Computed values

SevenNet-l3i5 (machine-learned potential) run on ordered InGa0.5Al0.5O3 (space group Cm) finished: V/N = 12.4 Å³ per atom
PBE0@PBE run on ordered Ge0.25Si0.75O2 (space group P3), +2.4% equibiaxial strain in (0001) finished: calculated Eg = 7.34 eV